DFT results

compound, symmetry, system, functional, remark, result
In2Ga5P2As5, Imm2, "neutral As vacancy (site 3 of 5), 28-atom cell, from the pure elements", PBEsol, -, formation energy 2.46 eV
trigonal Ta3NbTi2C6 (tantalum niobium titanium carbide), P3m1, "neutral vacant Ti site (Va_Ti) (site 1 of 2), 48-atom cell", PBEsol, -, density of states within about 0.4 eV of the Fermi level 0.290 states/eV per atom
MgRh2 intermetallic, -, "(10-10) thin film, about 13 Å thick, with In for the outermost Mg", HSE12s, -, calculated band gap 0.00 eV
MgPtAs, F-43m, "(110) surface, 8.6 Å film", LDA, -, work function 4.17 eV
δ-SrSiO3, -, "Lu-for-Sr substitution (Lu_Sr) (site 3 of 3), 1 in 6", mBEEF, -, net spin moment of the cell 1 μB; largest spin moment on one atom 0.248 μB
In4S2Se3Te, -, "neutral vacant Se site (Va_Se) (site 2 of 3) in a sheet, 20-atom cell, from the pure elements", HSE06, -, formation energy 1.58 eV
monoclinic AgCuCr2SbS6, C2, -, HSE06, -, volume 22.1 Å³ per atom
ScMoO4F, C2/m, "neutral F interstitial, 28-atom cell", HSE06, -, largest shift of a host atom 0.460 Å
monoclinic MgSc6Ir5 intermetallic, C2/m, "Pt-for-Ir substitution (Pt_Ir) (site 1 of 3), 1 in 10", PBEsol, -, substitution energy -0.40 eV
FePtCu2, P4mm, "(110) surface, 9.5 Å film", LDA, -, density of states within about 0.2 eV of the Fermi level 0.686 states/eV per atom; spin polarisation near the Fermi level -43.26 %; largest spin moment on one atom 2.848 μB
PtCu6Zn, P4/mmm, "neutral Pt-on-Cu antisite (site 1 of 2), 32-atom cell", r2SCAN, -, mean outward shift of the defect site's first shell of neighbours 0.037 Å; largest shift of a host atom 0.065 Å
1T-TaS2, P-3m1, "Sb substituting for Ta, 1 in 9", LDA, doubtful: it includes the strain energy of another functional's geometry, substitution energy 3.04 eV